Simulation summary

## amorphous InGaZnO4 (cooled at 3 K/ps), O atom (bonded to 1 In, 1 Ga and 2 Zn; 3.96 Å from the defect) at interstitial H (charge -1; as H on metal; nearest metals Zn at 1.7 Å, In at 2.0 Å, Ga at 2.4 Å, Zn at 3.0 Å and Ga at 3.1 Å)
r2SCAN meta-GGA results
remark: such values missed their lab check; a learned potential made the glass; usually not the lowest form at this charge
¹⁷O C_Q: 3.26 MHz
quadrupolar asymmetry parameter ηQ: 0.33

## a-InZnO (In:Zn = 1:2), O atom (bonded to 2 In and 2 Zn at 1.95 to 2.36 Å), undefected host, quenched structure no. 1
LAK on r2SCAN geometries results
remark: such values missed their lab check; a learned potential made the glass; the sign means little, as η is near 1
¹⁷O C_Q: 1.19 MHz

## amorphous 2:1:1 indium-gallium-zinc oxide, O atom (bonded to 1 In, 1 Ga and 1 Zn; 2.45 Å from the defect) at interstitial H (charge +1; as a hydroxyl; nearest metals Zn at 2.6 Å, In at 2.6 Å, In at 2.6 Å, Zn at 3.0 Å and Ga at 3.0 Å)
HSE06 on r2SCAN geometries results
remark: such values missed their lab check; a learned potential made the glass
¹⁷O C_Q: 5.52 MHz

## amorphous In-Ga-Zn oxide (In:Ga:Zn = 3:1:2), O atom (bonded to 3 In; to 3 In and 1 Zn without the defect; 2.29 Å from the defect) at an O vacancy holding two H (charge +2; as one H on metal and a hydroxyl; the missing O was bonded to 2 In and 1 Ga; nearest metals Ga at 1.8 Å, In at 2.2 Å, In at 2.4 Å, Ga at 3.4 Å and Zn at 3.5 Å)
r2SCAN meta-GGA results
remark: such values missed their lab check; a learned potential made the glass
¹⁷O C_Q: 5.31 MHz
quadrupolar asymmetry parameter ηQ: 0.41

## amorphous 4:2:3 indium-gallium-zinc oxide, O atom (bonded to 3 In; 2.57 Å from the defect) at interstitial H (charge -1; as a hydroxyl; nearest metals In at 2.3 Å, In at 2.5 Å, Zn at 2.5 Å, In at 2.6 Å and In at 2.8 Å)
r2SCAN meta-GGA results
remark: such values missed their lab check; a learned potential made the glass; metals trap two of the electrons, and in HSE06 such forms are almost never as stable as charge +1
¹⁷O C_Q: 3.97 MHz
quadrupolar asymmetry parameter ηQ: 0.12

## a-InZnO (In:Zn = 1:3), O atom (bonded to 3 Zn at 1.85 to 1.94 Å), undefected host, quenched structure no. 4
LAK on r2SCAN geometries results
remark: such values missed their lab check; a learned potential made the glass; the sign means little, as η is near 1
¹⁷O C_Q: -1.98 MHz

## amorphous In2O3, O atom (bonded to 3 In; 3.18 Å from the defect) at an O vacancy (charge 0; the missing O was bonded to 4 In; nearest metals In at 1.6 Å, In at 1.8 Å, In at 2.4 Å, In at 2.5 Å and In at 3.7 Å)
LAK on r2SCAN geometries results
remark: such values missed their lab check; a learned potential made the glass
¹⁷O C_Q: 3.10 MHz

## amorphous 1:3:2 indium-gallium-zinc oxide, O atom (bonded to 2 Ga and 2 Zn; 3.34 Å from the defect) at an O vacancy holding one H (charge -1; as H on metal; the missing O was bonded to 3 Ga; nearest metals Ga at 1.4 Å, In at 2.1 Å, Zn at 2.4 Å, Ga at 3.3 Å and Ga at 3.4 Å)
LAK on r2SCAN geometries results
remark: such values missed their lab check; a learned potential made the glass; metals trap two of the electrons, and in HSE06 such forms are almost never as stable as charge +1
¹⁷O C_Q: 3.21 MHz

## amorphous 5:1:6 indium-gallium-zinc oxide, O atom (bonded to 1 In and 3 Zn; 2.57 Å from the defect) at an O vacancy (charge 0; the missing O was bonded to 2 In and 2 Zn; nearest metals In at 1.4 Å, Zn at 2.2 Å, Zn at 2.6 Å, Zn at 2.6 Å and In at 2.7 Å)
LAK on r2SCAN geometries results
remark: such values missed their lab check; a learned potential made the glass
¹⁷O C_Q: -1.47 MHz

## amorphous 2:1:3 indium-gallium-zinc oxide, O atom (bonded to 1 Ga and 3 Zn; 3.75 Å from the defect) at interstitial H (charge -1; as H on metal; nearest metals Ga at 1.6 Å, Ga at 2.0 Å, Zn at 2.6 Å, Zn at 3.1 Å and In at 3.3 Å)
LAK on r2SCAN geometries results
remark: such values missed their lab check; a learned potential made the glass; usually not the lowest form at this charge
¹⁷O C_Q: -2.39 MHz

## a-InGaO (In:Ga = 1:2), O atom (bonded to 1 In and 2 Ga at 1.81 to 2.15 Å), undefected host, quenched structure no. 1
r2SCAN with semicore states results
remark: such values missed their lab check; a learned potential made the glass
¹⁷O C_Q: 5.40 MHz

## amorphous In-Ga-Zn oxide (In:Ga:Zn = 2:3:1), O atom (bonded to 2 In and 1 Ga at 1.83 to 2.24 Å), defect-free, quenched sample 1
r2SCAN meta-GGA results
remark: such values missed their lab check; a learned potential made the glass
¹⁷O C_Q: 4.51 MHz
quadrupolar asymmetry parameter ηQ: 0.60

## a-GaZnO (Ga:Zn = 1:2), O atom (bonded to 1 Ga and 2 Zn; to 1 Ga and 3 Zn without the defect; 3.39 Å from the defect) at an O vacancy holding one H (charge -1; as H on metal; the missing O was bonded to 1 Ga and 3 Zn; nearest metals Zn at 1.5 Å, Zn at 1.6 Å, Zn at 1.8 Å, Zn at 2.0 Å and Zn at 3.3 Å)
HSE06 on r2SCAN geometries results
remark: such values missed their lab check; a learned potential made the glass; metals trap two of the electrons, and in HSE06 such forms are almost never as stable as charge +1
¹⁷O C_Q: 5.06 MHz

## a-InGaO (In:Ga = 3:1), O atom (neighbours In at 2.11 Å (which has 6 O), In at 2.16 Å (6 O), In at 2.30 Å (5 O), In at 2.64 Å (6 O); 2.58 Å from the defect) at interstitial H (charge -1; as H on metal; nearest metals In at 1.8 Å, In at 2.2 Å, In at 2.5 Å, In at 3.0 Å and In at 3.1 Å)
LAK on r2SCAN geometries results
remark: such values missed their lab check; a learned potential made the glass; usually not the lowest form at this charge
¹⁷O C_Q: -2.16 MHz
quadrupolar asymmetry parameter ηQ: 0.54

## amorphous 2:1:2 indium-gallium-zinc oxide, O atom (bonded to 1 In, 1 Ga and 1 Zn; 3.32 Å from the defect) at interstitial H (charge +1; as a hydroxyl; nearest metals Zn at 2.5 Å, Zn at 2.6 Å, In at 2.8 Å, Zn at 2.9 Å and Zn at 3.0 Å)
r2SCAN meta-GGA results
remark: such values missed their lab check; a learned potential made the glass
¹⁷O C_Q: 4.65 MHz
quadrupolar asymmetry parameter ηQ: 0.31

## amorphous 3:1:1 indium-gallium-zinc oxide, O atom (bonded to 2 In, 1 Ga and 1 Zn at 1.84 to 2.23 Å), undefected host, quenched structure no. 4
HSE06 on r2SCAN geometries results
remark: such values missed their lab check; a learned potential made the glass
¹⁷O C_Q: 2.74 MHz

## amorphous 1:3:6 indium-gallium-zinc oxide, O atom (bonded to 1 Ga and 3 Zn; 2.79 Å from the defect) at an O vacancy holding two H (charge +2; as one H on metal and a hydroxyl; the missing O was bonded to 1 Ga and 3 Zn; nearest metals Ga at 1.7 Å, Zn at 2.0 Å, Zn at 2.1 Å, Zn at 2.4 Å and Ga at 3.3 Å)
LAK on r2SCAN geometries results
remark: such values missed their lab check; a learned potential made the glass; includes a lasting rearrangement of the glass
¹⁷O C_Q: -2.12 MHz

## a-GaZnO (Ga:Zn = 1:5), O atom (bonded to 1 Ga and 3 Zn; 3.81 Å from the defect) at interstitial H (charge -1; as a hydroxyl; nearest metals Zn at 2.3 Å, Zn at 2.4 Å, Ga at 2.5 Å, Zn at 2.5 Å and Zn at 2.6 Å)
r2SCAN meta-GGA results
remark: such values missed their lab check; a learned potential made the glass; it may ionize in a larger cell; metals trap two of the electrons, and in HSE06 such forms are almost never as stable as charge +1; includes a lasting rearrangement of the glass
¹⁷O C_Q: -2.69 MHz
quadrupolar asymmetry parameter ηQ: 0.30

## amorphous 3:2:1 indium-gallium-zinc oxide, O atom (bonded to 2 In and 1 Zn; 3.25 Å from the defect) at an O vacancy (charge 0; the missing O was bonded to 2 In and 2 Ga; nearest metals In at 2.1 Å, In at 2.1 Å, Ga at 2.1 Å, Ga at 2.4 Å and In at 3.5 Å)
LAK on r2SCAN geometries results
remark: such values missed their lab check; a learned potential made the glass
¹⁷O C_Q: 3.90 MHz

## amorphous 1:4:1 indium-gallium-zinc oxide, O atom (bonded to 2 In and 1 Ga; 3.23 Å from the defect) at interstitial H (charge -1; as a hydroxyl; nearest metals Ga at 2.4 Å, Zn at 2.6 Å, In at 2.8 Å, In at 2.9 Å and Ga at 3.2 Å)
HSE06 on r2SCAN geometries results
remark: such values missed their lab check; a learned potential made the glass; metals trap two of the electrons, and in HSE06 such forms are almost never as stable as charge +1
¹⁷O C_Q: 5.31 MHz

## amorphous 1:2:1 indium-gallium-zinc oxide, O atom (bonded to 3 Ga; 3.87 Å from the defect) at an O vacancy (charge +2; the missing O was bonded to 3 In; nearest metals In at 2.3 Å, In at 2.5 Å, In at 2.7 Å, Ga at 3.3 Å and Ga at 3.9 Å)
LAK on r2SCAN geometries results
remark: such values missed their lab check; a learned potential made the glass
¹⁷O C_Q: 5.34 MHz